Computed values

Calculations on an H atom (of a hydroxyl; nearest O at 0.977 and 1.86 Å; its O has Zn at 2.04 Å (which has 3 O), Ga at 2.06 Å (5 O), Ga at 2.20 Å (5 O)) at interstitial H (charge -1; as a hydroxyl; nearest metals Ga at 2.2 Å, Zn at 2.4 Å, Ga at 2.4 Å, In at 2.9 Å and Ga at 3.0 Å) in amorphous InGaZnO4 with LAK on r2SCAN geometries (remark: such values missed their lab check, which had only other elements; a learned potential made the glass; metals trap two of the electrons, and in HSE06 such forms are almost never as stable as charge +1; includes a lasting rearrangement of the glass) yield a quadrupole coupling C_Q of ²H of 0.254 MHz and a field-gradient asymmetry η of 0.03.